- free-standing (011) slab of monoclinic (P21/c) Hf0.5Zr0.5O2 with 8 cation layers, ordering: alternating Hf/Zr planes, surface substitution: O → 2 F, substitutions per face per cell: 1, cell area: 38 Å²: r2SCAN+rVV10 (remark: not checked against measurements; the k-mesh can miss a band edge) χ (from bulk CBM, face with higher E_vac) 4.00 eV, χ (bulk CBM, lower-E_vac side) 3.97 eV
- a free-standing (-111) film of 3 cation layers cut from monoclinic (P21/c) HfO2, bare: r2SCAN+rVV10 (remark: not checked against measurements; the k-mesh can miss a band edge) electron affinity measured from the bulk E_C to the mean of the two surface vacuum levels 2.71 eV
- a free-standing (101) film of 5 cation layers cut from tetragonal (P42/nmc) ZrO2, indexed on a 3.6 × 3.6 × 5.2 Å cell, with 6 H2O taken up on each face per 45 Å² cell: one-shot HSE06 on r2SCAN+rVV10 orbitals and geometries (remark: not checked against measurements; some molecules are loosely bound and turn easily; sensitive to the arrangement of H; the k-mesh can miss a band edge) electron affinity measured from the bulk E_C to the mean of the two surface vacuum levels 0.72 eV